Simulation summary

| Crystal | Symmetry | Case | Functional | Remark | Result |
|---|---|---|---|---|---|
| O vacancy near the o-HfO<sub>2</sub>(100)/a-Al<sub>2</sub>O<sub>3</sub> interface | - | at a depth of 5.1 Å in amorphous Al<sub>2</sub>O<sub>3</sub> from interface 2, 3-fold coordinated by Al | DFT-HSE06 | one site in one model; a lower structure may be missing; this method missed its lab check | effective correlation energy U_eff at charge state +1 -0.17 eV |
| a C vacancy near the interface of SiO2 on 4H-SiC(11-20) | - | 6.9 Å into the 4H-SiC from interface 1, at a site bonded to 4 Si | DFT-HSE06 | one site in one model; this method missed its lab check | vertical charge transition level (charge +2 to +1) above the valence-band maximum of 4H-SiC 2.13 eV; relaxation energy after the vertical transition from charge +2 to +1 0.57 eV; vertical charge transition level (charge +1 to +2) above the valence-band maximum of 4H-SiC 0.90 eV; relaxation energy after the vertical transition from charge +1 to +2 0.66 eV; configuration-coordinate difference ΔQ between the +2 and +1 charge states 2.2 amu^½ Å |
| amorphous SiO<sub>2</sub> with an areal OH density of 4.1 groups/nm² | - | reaction O-H* + O-TiBr3* → (O)2TiBr2* + HBr (later ligand exchange; following O-H* + TiBr4 → O-TiBr3* + HBr; the grafted Ti is bonded to one O and one OH of the surface), surface supercell of 1.45 nm² | rev-vdW-DF2//r2SCAN+rVV10 | not checked against measurements; one patch of a glass that a learned potential made | reaction energy including product desorption 0.44 eV; E<sub>rxn</sub>, adsorbed final state, no desorption 0.13 eV; E<sub>des</sub> of the gaseous product 0.32 eV |
| zincblende gallium phosphide | No. 216 | As on the Ga site, overall spin moment 0 μB when the defect charge is 0, 1 μB when it is -1 | HISS | other motions may carry the capture; from an extrapolated curve; such barriers missed their lab check, and real ones can be far lower | Marcus activation energy for hole capture by the defect in charge state -1 1.32 eV |
| unmodified rhodium (111) | - | ordered monolayer of the phosphonic acid C4H11O3P (R-PO(OH)2 → RPO3* + H2, R = butyl) | rev-vdW-DF2 | this kind of calculation missed its lab check | surface coverage that minimizes the energy per molecule (out of 3.22, 4.02 and 4.6) 3.22 molecules/nm² |
| dimerized 2×1 (100) surface of Si<sub>0.5</sub>Ge<sub>0.5</sub> with one hydrogen atom chemisorbed on each dimer atom | - | those unreacted Ge-H bonds that were held in place (3 per cell) around the step Si-H* + HfCl4 → Si-HfCl3* + HCl, simulation cell of 1.2 nm² | finite-field PBEsol | not checked against measurements; one random arrangement of the alloy; the product may have lower forms; each bond is taken as a local mode | total stretching-mode intensity I<sub>IR</sub> after the reaction step (surface-normal field) 40 km/mol |
| vapor-phase conversion of SiH<sub>2</sub>(CH<sub>3</sub>)(N(CH<sub>3</sub>)<sub>2</sub>) to SiH(CH<sub>3</sub>)<sub>2</sub>(N(CH<sub>3</sub>)<sub>2</sub>) through ligand exchange with Al(CH<sub>3</sub>)<sub>3</sub> (coproduct AlH(CH<sub>3</sub>)<sub>2</sub>) | - | - | transition-state theory with Eckart tunneling on PW6B95-D3(BJ)//ωB97X-D3(BJ) | not checked against measurements | log10 of the high-pressure-limit rate constant (cm³ molecule⁻¹ s⁻¹) at 100 °C -22.2; log10 of the high-pressure-limit rate constant (cm³ molecule⁻¹ s⁻¹) at 200 °C -20.9; log10 of the high-pressure-limit rate constant (cm³ molecule⁻¹ s⁻¹) at 300 °C -19.9; log10 of the high-pressure-limit rate constant (cm³ molecule⁻¹ s⁻¹) at 400 °C -19.2 |
| 4H-SiC | P63mc | Mg on Si's site next to Si on C's site, 4H polytype, charge -1, spin 1/2, on the quasi-cubic site of C and the quasi-cubic site of Si, about C3v symmetry, nucleus: C with 3 Si at 1.81 to 1.84 Å and 1 Mg at 2.03 Å, 3.17 Å from the atom with the most spin, mean of 3 alike | r2SCAN on HSE06 geometries | - | spin-up minus spin-down electron count in the atom's Voronoi cell 0.065 electrons |
| NiCl<sub>2</sub>(10-14) with one added NiCl<sub>2</sub> unit | - | reaction Ni* + 2 Cl* + DME(g) → NiCl2(DME)(g) (DME = 1,2-dimethoxyethane) at the added Ni atom (originally bonded to 4 Cl), cell area 1.44 nm² | HSE06-D3(BJ)//r2SCAN+rVV10 | not checked against measurements | net reaction energy per atom removed 0.12 eV |
| single Rh atom adsorbed at an A-type, square-microfaceted step of Ag(111) | - | - | transition-state theory on r2SCAN+rVV10 | this method missed its lab check on barriers; the adatom is metastable, as it's lower once it enters or rearranges the surface; the prefactor is assumed, and may be tenfold off; only a scale, as the barrier is under 3 kT | interlayer mass-transport rate per path, exchange mechanism, downward, at 250 °C 1.1e+11 s⁻¹; interlayer mass-transport rate per path, exchange mechanism, downward, at 400 °C 2e+11 s⁻¹ |
| the reaction AlH3I* → AlH2I* + H* on Al/Cu-terminated θ-CuAl2(101) | - | - | RPBE//rev-vdW-DF2 | no saddle was found on the path | energy of the highest point on the proposed path relative to the adsorbed reactant 0.12 eV |
| polar orthorhombic (Pca21) ZrO2 with Nd on 6.25% of the cation sites and compensating vacancies on 1.56% of the O sites | - | (111) film at -2% biaxial strain, one quasi-random Zr30Nd2O63 cell, lowest unconstrained path found for polarization reversal in 32 formula units | DFT-r2SCAN | not checked against measurements | polarisation switching barrier 27.9 meV per formula unit |